DFT results

Compound & System & Functional & Remark & In 1s BE shift (initial state only) vs. mean In BE of the defect-free film [eV] & In 1s binding energy shift in the initial-state approximation, relative to the same atom without the defect [eV] \\
\hline
amorphous InGaZnO4 of low density (5.24 g/cm³) & In atom (bonded to 5 O; 3.61 Å from the defect) at interstitial H (charge -1; as a hydroxyl; nearest metals Zn at 2.5 Å, In at 2.5 Å, In at 2.6 Å, Zn at 2.6 Å and In at 3.6 Å) & r2SCAN & not checked against measurements; a learned potential made the glass; metals trap two of the electrons, and in HSE06 such forms are almost never as stable as charge +1; includes a lasting rearrangement of the glass; without the cell's charged background, about 0.2 eV higher per unit of positive charge; with the core hole its sign may differ & 0.14 & 0.12 \\